{"compound": "Ir(100) with an adlayer of Si atoms", "system": "1.19 nm² cell", "method": "optB88-vdW//rev-vdW-DF2", "mean formation energy per adsorbate (0.8 per nm², against SiH4(g) and H2(g)) [eV]": -2.31, "mean formation energy per adsorbate (2.5 per nm², against SiH4(g) and H2(g)) [eV]": -2.33, "mean formation energy per adsorbate (5.0 per nm², against SiH4(g) and H2(g)) [eV]": -2.22, "mean formation energy per adsorbate (6.7 per nm², against SiH4(g) and H2(g)) [eV]": -2.15, "mean formation energy per adsorbate (10.1 per nm², against SiH4(g) and H2(g)) [eV]": -1.48, "mean formation energy per adsorbate (16.8 per nm², against SiH4(g) and H2(g)) [eV]": -0.88}
{"compound": "bare β-Si3N4(10-10)", "system": "B atom (in BCl2; bonded to 2 Cl, and to N of the surface) of reacted BCl3 (split into BCl2 (on N) and Cl (on Si)), coverage 0.76 per nm²", "method": "PBEsol ΔSCF on r2SCAN+rVV10 geometries", "remark": "not checked against measurements; other products may be lower; less sure, as electrons probably drifted into a level that the hole pulls down", "core-level B 1s binding-energy shift (relative to B bonded to 3 Cl in gaseous BCl3) [eV]": -2.22}
{"compound": "0.25 ML O(hcp)/Ru(0001)-(2×2)", "system": "surface Ru atom (bonded to 9 Ru, and to Si of the adsorbate; 1.2 Å below the adsorbate-free surface's top heavy atom) beside intact adsorbed SiH2, coverage 0.99 per nm²", "method": "r2SCAN+rVV10", "remark": "a bond of the surface opens", "shortest bond length Ru-Ru [Å]": 2.55, "longest bond length Ru-Ru [Å]": 2.80, "bond length Ru-Si (to the adsorbate) [Å]": 2.40}
{"compound": "wurtzite ZnO", "space_group": "P63mc", "system": "N on O's site next to interstitial Li, charge +1, spin 1/2, about Cs symmetry, nucleus: Zn with 3 O at 1.97 to 2.00 Å and 1 N at 1.98 Å, 1.98 Å from the atom with the most spin", "method": "DD-PBE0 on HSE06 geometries", "quadrupole coupling eQVzz/h of ⁶⁷Zn [MHz]": 10.5, "net spin on the atom (in its Voronoi cell) [electrons]": 0.025}
{"compound": "clean Pt(111)", "system": "recoil ejection of Pt from the surface, kick 25° from the outward normal at a random open azimuth to the Pt atom, which has 9 Pt-Pt bonds to the surface and is outermost, 0.80 nm² cell at 0 K, one trajectory after a recoil of 10.52 eV", "method": "r2SCAN molecular dynamics", "kinetic energy of the Pt along the normal (at 163.2 fs) [eV]": 1.55, "kinetic energy of the Pt along the normal (at 206.59 fs) [eV]": 0.94, "kinetic energy of the Pt along the normal (at 263.84 fs) [eV]": 0.63}
{"compound": "protolytic cleavage of a ligand from HfCl4 by HN(CH3)2 yielding Hf(N(CH3)2)Cl3 and HCl in the gas phase", "method": "ωB97X-D3(BJ)", "Hf-Cl distance (reacting bond in the first reactant) [Å]": 2.31, "Hf-Cl Mayer bond order (reacting bond in the first reactant)": 1.17, "Hirshfeld charge on the Hf in the first reactant [e]": 0.66, "H-N distance (reacting bond in the second reactant) [Å]": 1.01, "H-N Mayer bond order (reacting bond in the second reactant)": 0.98}
{"compound": "monoclinic HfO2", "space_group": "P21/c", "system": "Si substituting for Hf adjacent to Zr substituting for Hf (Si_{Hf}–Zr_{Hf}), charge -1, spin 1/2, about C1 symmetry, nucleus: O with 3 Hf at 2.05 to 2.15 Å, 2.75 Å from the atom with the most spin", "method": "hybrid DFT (HSE06)", "net p spin on the atom (in its PAW sphere) [electrons]": 0.012}
{"compound": "atomic sulfur adsorbed on the silicon-terminated (110) surface of Mo3Si", "system": "1.5 S atoms/nm², most stable site", "method": "rev-vdW-DF2", "remark": "this method missed its lab check on pure metals", "adsorption energy (S taken from gaseous H2S minus H2, negative if exothermic) [eV]": -1.86}
{"compound": "the reaction SiH2I2* → SiH2I* + I* on Si-terminated tetragonal MoSi2(112) precovered with 8.1 Cl per nm²", "system": "1.24 nm² cell", "method": "rev-vdW-DF2", "remark": "not checked against measurements; the surface itself rearranges; the layer rearranges into a higher form than its reference, and a lower one may exist; the layer rearranges into a lower form than its reference; the layer has a lower arrangement that the search missed; may include a further rebuilding of the surface", "reaction energy (each species adsorbed separately) [eV]": 1.10}
{"compound": "NV", "space_group": "P-6m2", "system": "Re dissolved, rich limits set by the pure elements or spontaneous vacancies, ignoring other compounds", "method": "optB86b-vdW on r2SCAN geometries", "remark": "the same calculation in r2SCAN missed its lab check", "equilibrium activation energy of diffusion by V vacancies, from its most stable site (V-rich) [eV]": 7.17, "equilibrium activation energy of diffusion by V vacancies, from its most stable site (N-rich) [eV]": 4.44}
{"compound": "gaseous PCl2(NCO)", "system": "name: dichloro(isocyanato)phosphine", "method": "binary-encounter-Bethe (BEB) theory on G0W0 levels//ωB97X-D3(BJ)", "remark": "not checked against measurements", "total electron-impact ionization cross section at 100 eV [Å²]": 13.8, "total electron-impact ionization cross section at 200 eV [Å²]": 11.0, "total electron-impact ionization cross section at 500 eV [Å²]": 6.48, "total electron-impact ionization cross section at 1000 eV [Å²]": 3.93}
{"compound": "NH2/H-terminated Si(100)-(2×1) (one of each per dimer, all NH2 on the same side of the dimer row)", "system": "band of the N-C stretch of CH2 bonded to C and N (mixed with the N-C stretch of CH3 bonded to N; the higher in wavenumber of 2 such; 3 modes per cell) at the reacting site after the step N-H* + Hf(NEtMe)4 → N-Hf(NEtMe)3* + HNEtMe, 1.2 nm² cell", "method": "DFT (PBEsol)", "remark": "not checked against measurements; the product may have lower forms; rough, from few k-points", "infrared intensity (per cell, summed over both in-plane directions) [km/mol]": 190}
{"compound": "Si3N4-covered Si(001)", "system": "N vacancy with added H (charge 0; 0.3 Å into the amorphous Si3N4 from the interface; nearest its centre are H at 0.0 Å, Si at 1.5 Å and Si at 2.4 Å) in a stack", "method": "PBEsol on HSE06 geometries", "remark": "atoms' shifts narrowly missed their lab check; one small model of the interface; atoms move off their sites", "initial-state Si 2p binding-energy shift caused by the defect (one atom 3.5 Å from the defect's centre) [eV]": 0.05, "initial-state Si 2p binding-energy shift caused by the defect (one atom 3.6 Å from the defect's centre) [eV]": 0.01, "initial-state N 1s binding-energy shift caused by the defect (one atom 3.6 Å from the defect's centre) [eV]": 0.18}
{"compound": "β-Ga2O3", "space_group": "C2/m", "system": "Be on Ga's site next to Hf on Ga's site, charge +1, spin 1/2, on the Ga site with 4 O at a mean 1.84 Å and the Ga site with 6 O at a mean 2.00 Å, about C1 symmetry, nucleus: Hf with 6 O at 2.02 to 2.13 Å, part of the defect, 4.68 Å from the atom with the most spin", "method": "r2SCAN on HSE06 geometries", "remark": "the isotropic part lacks core polarization", "isotropic ¹⁷⁷Hf hyperfine coupling a [MHz]": 0.06, "axial ¹⁷⁷Hf hyperfine coupling b (A∥ = a + 2b) [MHz]": 0.04}
{"compound": "an extra Rh atom in amorphous ZrSiO4", "system": "charge +1, mean over cells", "method": "r2SCAN+rVV10 on r2SCAN geometries", "remark": "not checked against measurements; a learned potential made the glass", "barrier to migrate 10 Å from its lowest site [eV]": 1.89}
{"compound": "vacuum-separated Hf0.5Zr0.5O2 (100) slab containing 8 cation planes and constructed from the tetragonal structure (space group P42/nmc)", "system": "indexed on a 3.6 × 3.6 × 5.2 Å cell, Hf and Zr in alternate planes, with 1 × (3 O replaced by 2 N) on each face per 37 Å² cell", "method": "one-shot HSE06 on r2SCAN+rVV10 orbitals and geometries", "remark": "this method missed its lab check; it may have no barrier to the lower form; only metastable; the k-mesh can miss a band edge", "ionisation energy (from the bulk band edge, face with the higher vacuum level) [eV]": 7.16, "ionisation energy (from the bulk band edge, face with the lower vacuum level) [eV]": 6.93}
{"compound": "GaInO4Zn", "space_group": "R3m", "system": "Ge substituting for Ga (Ge_{Ga}), ordered model, charge +1, no free-carrier scattering, 1e20 defects/cm³", "method": "PBEsol (partly with r2SCAN force constants) + T-matrix and Boltzmann transport", "remark": "the same calculation in r2SCAN missed its lab check on dopants that give free carriers; the real, disordered material conducts heat much less well", "mean phonon-defect scattering rate from the mass change alone (1.5 THz) [ns⁻¹]": 0.0011}
{"compound": "NbAl3", "space_group": "I4/mmm", "system": "D022 structure, under a constant hydrostatic pressure of 8 GPa, in tension along [100], other stresses relaxed, stress and strain counted from the hydrostatic state", "method": "DFT (r2SCAN)", "remark": "past the first instability in r2SCAN", "transverse strain (perpendicular to the load and to [010], at 15% tensile strain) [%]": -0.1, "transverse strain (perpendicular to the load and to [010], at 16.2% tensile strain) [%]": 0.3, "transverse strain (perpendicular to the load and to [010], at 17.5% tensile strain) [%]": 5.7}
{"compound": "hydrogenated amorphous silicon carbide (SiC:H) with 42% H (modelled as Si40C44H60)", "system": "reaction Si-C + H2S → Si-SH + H-C of one molecule with one Si-C bond, mean over 3 typical bonds", "method": "r2SCAN+rVV10", "remark": "this method missed its lab check on reaction energies; the glass is a bond-switching model; many such bonds gave no path", "reaction energy (from the free gas and the empty glass, negative if favourable) [eV]": 1.79}
{"compound": "zinc-blende ZnS", "space_group": "F-43m", "system": "O on S's site, with the pure elements as reservoirs", "method": "rev-vdW-DF2 with HSE06 band edges", "remark": "not checked against measurements", "formation energy with Fermi level in mid gap [eV]": -0.85, "most stable charge with Fermi level in mid gap [e]": 0.00}
{"compound": "MgZnO2 in space group Pmc2₁ with 3.12% Ce substitution on the Zn sublattice, 6.6×10²⁰ cm⁻³", "system": "ordered alloy, periodic array of neutral dopants, at the undoped r2SCAN lattice, no spin-orbit coupling", "method": "TASK on r2SCAN geometries", "remark": "not checked against measurements", "mean energy of the minority-spin Ce d level in the conduction band (above the valence band edge) [eV]": 7.24, "bottom of the minority-spin Ce d level in the conduction band (above the valence band edge) [eV]": 7.10, "top of the minority-spin Ce d level in the conduction band (above the valence band edge) [eV]": 7.38, "filling of the minority-spin Ce d level in the conduction band [%]": 0.0, "share on Ce of the minority-spin Ce d level in the conduction band [%]": 45}
{"compound": "MgO", "space_group": "Fm-3m", "system": "Ni on Mg's site, net spin 1 μB at charge +1 and 2 μB at charge 0", "method": "HISS + one-dimensional multiphonon theory with HSE06 coupling", "remark": "the carrier changes its orbital on the way; from an extrapolated curve; other routes probably dominate; such values missed their lab check badly, and real capture can be far faster", "direct multiphonon capture cross-section at 300 K (hole capture at charge 0) [cm²]": 7e-19}
{"compound": "gas-phase ligand exchange Ti(N(CH3)2)3Cp + Al(CH3)3 → Ti(N(CH3)2)2(CH3)Cp + Al(N(CH3)2)(CH3)2", "method": "ωB97X-D3(BJ)", "Ti-N distance (reacting bond in the first reactant) [Å]": 1.91, "Ti-N Mayer bond order (reacting bond in the first reactant)": 1.00, "Hirshfeld charge on the Ti in the first reactant [e]": 0.44, "Al-C distance (reacting bond in the second reactant) [Å]": 1.96, "Al-C Mayer bond order (reacting bond in the second reactant)": 1.05, "Hirshfeld charge on the Al in the second reactant [e]": 0.59}
{"compound": "GeS2 (amorphous)", "system": "one CH4 molecule, at one cell's lowest site, centred 3.13 Å from the nearest atom of the undisturbed glass, closest contact H to S 2.91 Å, at rest", "method": "r2SCAN+rVV10", "remark": "a learned potential made the glass", "harmonic wavenumber of the guest with the glass held still (13th highest mode) [cm-1]": 120, "harmonic wavenumber of the guest with the glass held still (14th highest mode) [cm-1]": 110, "harmonic wavenumber of the guest with the glass held still (15th highest mode) [cm-1]": 100}
{"compound": "indium gallium oxide (amorphous, 2 In per 1 Ga)", "system": "O atom (bonded to 4 In; 3.81 Å from the defect) at an O vacancy holding one H (charge +1; as H on metal; the missing O was bonded to 2 In and 1 Ga; nearest metals Ga at 1.9 Å, In at 2.3 Å, In at 2.6 Å, In at 3.2 Å and In at 3.4 Å)", "method": "DFT (r2SCAN)", "remark": "not checked against measurements; a learned potential made the glass; without the cell's charged background, about 0.2 eV higher per unit of positive charge; with the core hole its sign may differ", "initial-state O 1s binding-energy shift (relative to its element's mean in the defect-free film) [eV]": 0.08, "initial-state O 1s binding-energy shift (relative to the same atom without the defect) [eV]": 0.03}
{"compound": "a-In2O3", "system": "In atom (bonded to 6 O; 3.79 Å from the defect) at an O vacancy holding one H (charge +1; as H on metal; the missing O was bonded to 4 In; nearest metals In at 2.1 Å, In at 2.1 Å, In at 2.4 Å, In at 2.5 Å and In at 3.5 Å)", "method": "DFT (r2SCAN)", "remark": "such values missed their lab check, which had only other elements; a learned potential made the glass", "quadrupole coupling C_Q of ¹¹⁵In [MHz]": 171, "field-gradient asymmetry η": 0.15}
{"compound": "indium gallium oxide (amorphous, 1 In per 5 Ga)", "system": "Ga atom (neighbours O at 1.84, 1.85, 1.87 and 1.87 Å; nearest metal Ga at 3.04 Å; 4.63 Å from the defect) at an O vacancy (charge +1; the missing O was bonded to 1 In and 2 Ga; nearest metals In at 2.1 Å, Ga at 2.2 Å, Ga at 2.4 Å, Ga at 2.8 Å and Ga at 2.8 Å)", "method": "DFT (r2SCAN)", "remark": "not checked against measurements; a learned potential made the glass; this method's Ga and In couplings were 30 to 70% too small in two measured radicals; the isotropic part lacks core polarization; this form is never the stable one in HSE06", "isotropic ⁶⁹Ga hyperfine coupling [MHz]": 106, "principal ⁶⁹Ga hyperfine value (smallest in size) [MHz]": 102, "principal ⁶⁹Ga hyperfine value (middle in size) [MHz]": 103, "principal ⁶⁹Ga hyperfine value (largest in size) [MHz]": 113}
{"compound": "indium gallium oxide (amorphous, 1 In per 1 Ga)", "system": "O atom (bonded to 3 In; 2.95 Å from the defect) at an O vacancy (charge 0; the missing O was bonded to 1 In and 2 Ga; nearest metals In at 1.3 Å, Ga at 1.6 Å, In at 3.5 Å, Ga at 3.5 Å and Ga at 3.5 Å)", "method": "LAK on r2SCAN geometries", "remark": "such values missed their lab check; a learned potential made the glass; includes a lasting rearrangement of the glass", "quadrupole coupling C_Q of ¹⁷O [MHz]": 4.29}
{"compound": "gaseous Cr(C6H6)", "system": "name: (benzene)chromium", "method": "binary-encounter-Bethe (BEB) theory on G0W0 levels//ωB97X-D3(BJ)", "remark": "not checked against measurements", "total electron-impact ionization cross section at 8 eV [Å²]": 1.64, "total electron-impact ionization cross section at 10 eV [Å²]": 2.93, "total electron-impact ionization cross section at 12 eV [Å²]": 4.38, "total electron-impact ionization cross section at 15 eV [Å²]": 6.56, "total electron-impact ionization cross section at 20 eV [Å²]": 10.3, "total electron-impact ionization cross section at 30 eV [Å²]": 15.6}
{"compound": "β-CSi", "system": "Al substituting for Si adjacent to B substituting for C (Al_{Si}–B_{C}), 3C polytype, charge -1, spin 1/2, about C3v symmetry, nucleus: B with 3 Si at 1.91 Å and 1 Al at 2.13 Å, part of the defect and with the most spin", "method": "hybrid DFT (HSE06)", "remark": "in a test radical the isotropic part was over 25% off the all-electron value", "isotropic ¹¹B hyperfine coupling a [MHz]": 20.0, "axial ¹¹B hyperfine coupling b (A∥ = a + 2b) [MHz]": 31.4}
{"compound": "interstitial hydrogen near the SiO2/Si(111) heterointerface", "system": "0.1 Å into the amorphous SiO2 from interface 1, bonded to 2 Si at charge +1, bonded to 1 Si at charge -1", "method": "DFT (r2SCAN)", "remark": "one site in one model; the same calculation in HSE06 missed its lab check", "effective correlation energy U (charge 0) [eV]": 0.06}
{"compound": "protolytic elimination of HI from TiF2I2 + HF to form TiF3I in the gas phase", "method": "PBE0-D3(BJ)//ωB97X-D3(BJ)", "remark": "the same calculation in ωB97M-V missed its lab check on activation energies", "activation enthalpy at 298 K (from separated reactants, singlet path) [kJ/mol]": 23.1}